Computed values

r2SCAN predicts that a neutral S vacancy (site 1 of 3) in La3VAlS7 (P63, no. 173) (24-atom cell, μi = μi(pure element)) (remark: not the ground state) has a defect formation energy of 4.4 eV.
HSE06 predicts that the (110) facet of Pt5Au4 (I4/mmm, no. 139) (12.0 Å thick layer) has a calculated bandgap of 0.0 eV.
HSE06 gives PrSn2 (Cmmm, no. 65) a magnetization M of 0.7 μB per atom.
LDA gives a Si dopant on a N site (next to 3 Mg, 1 Ti and 2 Zr) in ordered MgZr0.5Ti0.5N2 (P2/m, no. 10) (substitution level 1/16) (remark: doubtful: it includes the strain energy of another functional's geometry) an energy of substitution of 7.4 eV.
r2SCAN+rVV10 predicts that a neutral Zr vacancy in MgZrRhIn (F-43m) (32-atom cell) has a calculated largest gap near EF of 0.353 eV and a calculated E_gap (HOMO-LUMO) of 0.000 eV.
HSEsol gives Zr5AlPb2 (I4/mcm, no. 140) a DOS within ~0.4 eV of EF of 0.718 states/eV per atom.
HSE06 gives a Cr dopant on a Ta site in TaMoSi2C4 (P3m1, no. 156) (substitution level 1/4) a DOS within ~0.4 eV of EF of 0.187 states/eV per atom, a spin polarization ratio near the Fermi energy of 5.31 %, a total magnetic moment per cell of 0.960 μB and a maximum spin magnetic moment on a single atom of 1.787 μB.
PBEsol gives the (001) surface of Sr2NF (Fd-3m) (5.3 Å film) an electron affinity χ of 1.6 eV.
optPBE-vdW predicts that the (100) facet of ordered Cd0.4Zn0.6S0.8Se0.2 (Imm2, no. 44) (7.9 Å thick layer) has an electron affinity χ of 4.2 eV.
HSE12 gives Cd substituting for Cu in delafossite LaCuO2 (R-3m) (25% Cd) a total magnetic moment per cell of 1 μB and a maximum spin magnetic moment on a single atom of 0.156 μB.
PBEsol gives an Ag dopant on a Pt site in PtCu6 (R-3m, no. 166) (substitution level 1/4) a DOS within ~0.4 eV of EF of 0.304 states/eV per atom.
HSE06 gives the (100) facet of LaNiSiN (P4/nmm, no. 129) (7.6 Å thick layer) (remark: doubtful: it includes the strain energy of another functional's geometry) an E_surf of 1.5 J/m².
HSE06 predicts that the (001) facet of YAl (Cmcm, no. 63) (11.0 Å thick layer) has an electron work function of 3.5 eV.
HSE12 gives a Sn dopant on a vanadium site in V2OF4 (P-1, no. 2) (substitution level 1/8) a calculated largest gap near EF of 3.110 eV, a calculated E_gap (HOMO-LUMO) of 3.110 eV, a total magnetic moment per cell of 13 μB and a maximum spin magnetic moment on a single atom of 1.639 μB.
SG4 gives the (110) facet of Ti3MoNi2 (P4/mmm, no. 123) (8.7 Å thick layer) an electron work function of 4.2 eV.
r2SCAN predicts that a neutral Ge interstitial in BaGa2Ge2 (Cmcm) (30-atom cell) has a maximum change in position of a host atom of 0.281 angstrom.